Computed values

When VTeCl₃OF₄ (Cm, #8) is calculated with r²SCAN+rVV10, the ΔHf is -2.0 eV/atom.
When In₂CdGeN₄ (Pc, #7) is calculated with r2SCAN, the ΔHf is -0.1 eV/atom.
When GaMoTa₉Mg (P3c1, #158) is calculated with r2SCAN, the ΔHf is 0.0 eV/atom.
We ran r2SCAN on Li2Ca3Pr3Zn4 (P4/mmm) and found that its ΔHf is -0.2 eV/atom.
When NiTc₉ (P2₁/m, #11) is calculated with r2SCAN, the ΔHf is 0.0 eV/atom.
We ran r2SCAN on Sr3MoO6 (P21/c) and found that its ΔHf is -2.9 eV/atom.
We ran r2SCAN on Hf₅Sc₂N₈ (I4/mmm, #139) and found that its ΔHf is -2.0 eV/atom.
When Ga₈Ni₉Mg₂ (I4/m, #87) is calculated with r2SCAN, the ΔHf is -0.3 eV/atom.